Simulation summary

the reaction CH2N(CH2)NH2* → CH2NCH2* + NH2* on Cu(111) by r2SCAN+rVV10//rev-vdW-DF2 (remark: the same calculation in rev-vdW-DF2 missed its lab check) -> activation barrier from the adsorbed reactant 0.90 eV
the reaction H2* → 2 H* on Si-terminated tetragonal MoSi2(112) precovered with 14.5 O per nm², 1.24 nm² cell by optB88-vdW//rev-vdW-DF2 (remark: the same calculation in rev-vdW-DF2 missed its lab check on clean surfaces' barriers; the surface itself rearranges; the layer has a lower arrangement that the search missed; may include a further rebuilding of the surface) -> activation barrier from the adsorbed reactant 1.04 eV, reverse activation barrier from the separately adsorbed products 2.28 eV
decomposition of adsorbed CH₂N to adsorbed HCN and adsorbed H on silicon-terminated TiSi(210) (indexed with b < c < a) by RPBE//rev-vdW-DF2 -> activation barrier from the adsorbed reactant 1.41 eV
the reaction CHOH* → COH* + H* on Ir(111) by RPBE//rev-vdW-DF2 -> activation barrier from the adsorbed reactant 0.46 eV
the reaction IrF6* → IrF5* + F* on Si-terminated IrSi(011) (axes b < a < c) by optB88-vdW//rev-vdW-DF2 (remark: the same calculation in rev-vdW-DF2 missed its lab check; it probably has a faster way to split; the saddle is mainly another motion than the bond's breaking) -> activation barrier from the adsorbed reactant 0.15 eV, energy of the transition state relative to the gas-phase reactant -4.45 eV
reaction OH* → H* + O* on N-terminated ε-TaN(10-11) by r2SCAN+rVV10//rev-vdW-DF2 (remark: the same calculation in rev-vdW-DF2 missed its lab check) -> activation barrier from the adsorbed reactant 0.75 eV
reaction Ni(CH3CH(CH2)CH3)(tmeda)Cl* → Ni(CH3C(CH2)CH3)(tmeda)Cl* + H* on Al/Ni-terminated NiAl(110), tmeda: tetramethylethylenediamine by RPBE//rev-vdW-DF2 -> activation barrier from the adsorbed reactant 1.52 eV
splitting of an adsorbed C₂H₆ molecule into 2 CH₃ adspecies on N/Ti-terminated TiN(100) by RPBE//rev-vdW-DF2 (remark: the reactant is unbound in this method, so this means little) -> activation barrier from the adsorbed reactant 3.19 eV
CO₂* → CO* + O* step on an Rh(111) surface pre-dosed with 9.9 CO per nm², 1.01 nm² cell by RPBE//rev-vdW-DF2 (remark: the barrier may be too high, as the path starts above the reactants' lowest state; the reactant is unbound in this method, so this means little) -> activation barrier from the adsorbed reactant 1.95 eV
the reaction CH3CH(CH3)NCCH2* → CH3C(CH3)NCCH2* + H* on Si-terminated CoSi2(111) by rev-vdW-DF2 (remark: this method missed its lab check) -> activation barrier from the adsorbed reactant 1.16 eV, energy of the transition state relative to the gas-phase reactant -1.29 eV
CN_ad → Cad + N_ad on Co/Si-terminated CoSi(100) by RPBE//rev-vdW-DF2 -> activation barrier from the adsorbed reactant 2.55 eV
elementary step cyclo[C(C(C)(CH₂))CCC(CH₃)(O)CHCH]* -> cyclo[C(C(C)(CH))CCC(CH₃)(O)CHCH]* + H* on the Ru(101̄1) surface by r2SCAN+rVV10//rev-vdW-DF2 (remark: the same calculation in rev-vdW-DF2 missed its lab check) -> activation barrier from the adsorbed reactant 0.75 eV
CCC* dissociation to C2* + C* on δ-Ni₂Si(100) (Ni termination, b < a < c setting) by r2SCAN+rVV10//rev-vdW-DF2 (remark: the same calculation in rev-vdW-DF2 missed its lab check; the surface itself rearranges) -> activation barrier from the adsorbed reactant 1.43 eV
the reaction W((CH3)3CN)2(N(CH3)2)2* → W(CH3C(CH2)(CH3)N)((CH3)3CN)(N(CH3)2)2* + H* on Si-terminated tetragonal WSi2(112) by rev-vdW-DF2 (remark: this method missed its lab check) -> activation barrier from the adsorbed reactant 1.65 eV, energy of the transition state relative to the gas-phase reactant -1.13 eV
the reaction CH3C(O)N* → CH3CO* + N* on Co(0001) by r2SCAN+rVV10//rev-vdW-DF2 (remark: the same calculation in rev-vdW-DF2 missed its lab check) -> activation barrier from the adsorbed reactant 1.28 eV
the reaction SiH3N(CH3)2* → SiH2N(CH3)2* + H* on Ru/Si-terminated CsCl-type RuSi(110) by r2SCAN+rVV10//rev-vdW-DF2 (remark: the same calculation in rev-vdW-DF2 missed its lab check; the saddle has no imaginary mode on a rigid slab; it probably has a faster way to split) -> activation barrier from the adsorbed reactant 0.17 eV, energy of the transition state relative to the gas-phase reactant -2.15 eV
dissociation of adsorbed SiF₂CH₃ into adsorbed CH₃ and SiF₂ on the Si-terminated NiSi₂(111) surface by RPBE//rev-vdW-DF2 -> activation barrier from the adsorbed reactant 1.75 eV
Al(CH₂CHCH₂)(C₂H₅)₂* dissociation into Al(CH₂CHCH₂)(C₂H₅)* and C₂H₅* on the Al/Ir-terminated IrAl(110) surface by rev-vdW-DF2 (remark: this method missed its lab check) -> activation barrier from the adsorbed reactant 0.09 eV, energy of the transition state relative to the gas-phase reactant -2.85 eV
dissociation of adsorbed SiClCH₃ into adsorbed CH₃ and SiCl on the Si-terminated Mo₃Si(110) surface by RPBE//rev-vdW-DF2 -> activation barrier from the adsorbed reactant 1.25 eV
AlH₂(CH₂CHCH₂)* dissociation into AlH₂* and CH₂CHCH₂* on the Al/Co-terminated CoAl(110) surface by rev-vdW-DF2 (remark: this method missed its lab check) -> activation barrier from the adsorbed reactant 0.54 eV, energy of the transition state relative to the gas-phase reactant -3.04 eV
elementary step Al(acac)(CH₃CH(CH₂)CH₃)2* → Al(CH₃CH(CH₂)CH₃)2* + acac* over RhAl(110) with mixed Al/Rh termination, acac: acetylacetonate by optB88-vdW//rev-vdW-DF2 (remark: the same calculation in rev-vdW-DF2 missed its lab check; the barrier may be too low, as DFT didn't follow the whole path; DFT didn't follow the whole path) -> activation barrier from the adsorbed reactant 0.96 eV, energy of the transition state relative to the gas-phase reactant -0.89 eV
CH₃N(C)CH₂C(CH)O* dissociation into CH₃N(C)CH₂CO* and CH* on Ni(111) by RPBE//rev-vdW-DF2 -> activation barrier from the adsorbed reactant 0.66 eV
reaction Ru(acac)2* → Ru(acac)* + acac* on Al-terminated RuAl(100), acac: acetylacetonate by RPBE//rev-vdW-DF2 -> activation barrier from the adsorbed reactant 0.66 eV
surface reaction CH₂N(ads) → HCN(ads) + H(ads) on C49-TiSi₂(021) with Si termination (lattice parameters a < c < b) by r2SCAN+rVV10//rev-vdW-DF2 (remark: the same calculation in rev-vdW-DF2 missed its lab check) -> activation barrier from the adsorbed reactant 0.90 eV